DFT results

DFT-r2SCAN run on Ca1 La1 Y1 (space group P4/nmm) finished: La–Y nearest-neighbor distance = 3.66 Å, closest Ca–Ca contact distance = 3.73 Å
DFT-r2SCAN run on α-Na3AlH6 finished: 46 component of the elastic stiffness tensor in Voigt notation = 3.4 GPa
DFT-r2SCAN run on Ru2 Sn1 Ti1 (space group P4/mmm) finished: imaginary part of the interband dielectric function at 0.5 eV = 16, imaginary part of the interband dielectric function at 0.75 eV = 28, imaginary part of the interband dielectric function at 1 eV = 22, imaginary part of the interband dielectric function at 1.25 eV = 23, imaginary part of the interband dielectric function at 1.5 eV = 22, imaginary part of the interband dielectric function at 2 eV = 23
DFT-r2SCAN run on Sc6CuZn3 (space group P21/m) finished: volume per atom = 19.4 Å^3/atom
DFT-r2SCAN run on Au4 Sc1 Si2 (space group Cmmm) finished: rigidity modulus = 21.6 GPa, E = 61.3 GPa, Poisson's coefficient ν = 0.42, D_calc = 12 g/cm^3, inverse volume compressibility = 123 GPa, universal anisotropic index = 1.6
r2SCAN+U run on Cs2 H4 O20 P6 U3 (space group C2/m) finished: rigidity modulus = 13.8 GPa, E = 36.3 GPa, Poisson's coefficient ν = 0.32, D_calc = 4.48 g/cm^3, inverse volume compressibility = 26.6 GPa, universal anisotropic index = 3.2
DFT-r2SCAN run on Fe1 Mn1 V2 (space group Fm-3m) finished: heat of formation = -0.15 eV/atom
DFT-r2SCAN run on Ba2 Cu1 Ni3 Si2 (space group P3m1) finished: Vzz(Cu) = 7.54 ×10²¹ V/m², quadrupole asymmetry parameter for copper = 0.00, Cu quadrupolar coupling constant CQ (absolute value) = 40.1 MHz, highest NQR transition frequency for Cu = 20.1 MHz
DFT-HSE06 run on C11H20N2O3 (space group P1) finished: calculated Eg^dir = 6.45 eV, calculated energy gap including spin-orbit interaction = 6.37 eV
DFT-r2SCAN run on Ca1 Cu3 F12 Li4 (space group Im-3) finished: volume per atom = 9.8 Å^3/atom
DFT-r2SCAN run on Au6 Cu5 Sc1 (space group Cmmm) finished: 3d-projected local density of states at the Fermi level per eV per scandium atom = 0.92, 3d-projected local density of states at the Fermi level per eV per copper atom = 0.11, 5d-projected local density of states at the Fermi level per eV per gold atom = 0.10
DFT-HSE06 run on Ba1 Cs1 F6 Mo1 (space group Imma) finished: highest Mo on-site moment magnitude within atom-centered spheres = 1.72 μ_B
DFT-r2SCAN run on Co2 Ni1 Pd6 (space group Fmmm) finished: logarithmic volume derivative of the magnetic moment = -0.10, inverse volume compressibility = 177 GPa
r2SCAN+rVV10 run on S6 Ta2 Ti1 (space group C2/m) finished: Ti 3d orbital occupancy per atom = 2.7, occupied Ti 3d band centre relative to EF = -3.45 eV, Ta 5d orbital occupancy per atom = 3.7, S 3p orbital occupancy per atom = 4.5, occupied S 3p band centre relative to EF = -3.85 eV
DFT-r2SCAN run on Au4 Ca2 Ge3 Sn1 (space group P-4m2), recoil-free γ-ray resonance absorption by tin-119 finished: isomeric shift of Sn referred to CaSnO3 or SnO2 = 2.09 mm/s, electric quadrupole splitting at the tin nucleus = 0.78 mm/s, Vzz(Sn) = -9.44 ×10²¹ V/m², quadrupole asymmetry parameter for tin = 0.00
r2SCAN+U run on CsMoP2O7 (space group P21/c) finished: electron effective mass along b = 3.0 m₀, mn* at 3° to the bc-plane normal = 8.7 m₀, me* at 3° from c = 13 m₀
r2SCAN+rVV10 run on CsNaTiTe3 (space group C2/c) finished: ⟨q_Bader⟩(Cs) = 0.79 e, ⟨q_Bader⟩(Na) = 0.84 e, ⟨q_Bader⟩(Ti) = 1.54 e, ⟨q_Bader⟩(Te) = -1.05 e
r2SCAN+rVV10 run on C1 Zn1 (space group P-3m1) finished: Zn 3d orbital occupancy per atom = 10, occupied Zn 3d band centre relative to EF = -7.63 eV, C 2p orbital occupancy per atom = 2.9, occupied C 2p band centre relative to EF = -7.47 eV
DFT-r2SCAN run on Ge1 Ru1 Sm1 (space group Pnma) finished: Ge quadrupolar coupling constant CQ (absolute value) = 26.2 MHz, highest NQR transition frequency for Ge = 4.20 MHz
r2SCAN shifted to the HSE06 gap run on Sr3MgRe2N6 (space group P-3m1) finished: refractive index extrapolated to infinite wavelength = 2.36, electronic contribution to the dielectric constant = 5.57, RI at 589 nm = 2.53, long-wavelength birefringence = 0.119, optical anisotropy Δn (589 nm) = 0.124, direct absorption edge (α = 1 μm⁻¹) = 2.29 eV
DFT-r2SCAN run on Al5 Ga6 Mg1 (space group C2/m) finished: rigidity modulus = 14.5 GPa, E = 40.8 GPa, Poisson's coefficient ν = 0.40, D_calc = 4.72 g/cm^3, inverse volume compressibility = 68.3 GPa, universal anisotropic index = 0.39
DFT-r2SCAN run on Ge3 P1 S4 Y8 (space group R-3m) finished: heat of formation = -1.82 eV/atom
DFT-r2SCAN run on Ba1 Be2 Ge2 O7 (space group Pmn2_1) finished: formation energy relative to the convex hull = 0.0 meV per atom, atomization energy per atom = 5.64 eV/atom, D_calc = 4.82 g/cm^3
DFT-r2SCAN run on NbPd4Cu2 (space group P1) finished: ρλ product along the least favorable axis = 43.1 ×10⁻¹⁶ Ω m²
DFT-r2SCAN run on Cr1 Li8 S6 (space group P6_3cm) finished: n-type DOS effective mass = 16 m₀, conduction-band effective DOS at 300 K = 1.5e+21 cm⁻³, separation between the lowest conduction band and the next one of the same spin = 0.00 eV, energy of the opposite-spin conduction band minimum above the CBM = 0.84 eV, mh* = 2.2 m₀, density-of-states mass md* for holes = 2.6 m₀
r2SCAN+U run on Ac1 Np2 O8 (space group Cm) finished: calculated VBM–CBM gap = 1.36 eV
DFT-r2SCAN run on CePd2Ge2 (space group I4/mmm) finished: ⟨q_Bader⟩(Ce) = 1.60 e, ⟨q_Bader⟩(Pd) = -0.59 e, ⟨q_Bader⟩(Ge) = -0.21 e
DFT-r2SCAN run on MgRhCuAu (space group F-43m) finished: unscreened plasma frequency = 5.18 eV, root mean square (RMS) electron velocity on the Fermi surface = 8.21 ×10⁵ m/s, ρ0λ product = 15.1 ×10⁻¹⁶ Ω m²
DFT-r2SCAN run on Al1 Ir1 Zr2 (space group P2_1/m) finished: lightness in the CIE L*a*b* color space = 77, CIELAB a* = -1, CIELAB b* = 5, chroma (C*ab) = 5
r2SCAN+rVV10 run on Po1 Rb1 S3 (space group P-1) finished: closest S–S contact distance = 2.10 Å, Po–S nearest-neighbor distance = 2.46 Å, Rb–S nearest-neighbor distance = 3.30 Å
DFT-r2SCAN run on Ba1 Rh1 Sn2 (space group Cmcm) finished: heat of formation = -0.70 eV/atom
DFT-r2SCAN run on CsNbB2O6 (space group Pmn21) finished: ⟨q_Bader⟩(Cs) = 0.91 e, ⟨q_Bader⟩(Nb) = 2.93 e, ⟨q_Bader⟩(B) = 2.42 e, ⟨q_Bader⟩(O) = -1.45 e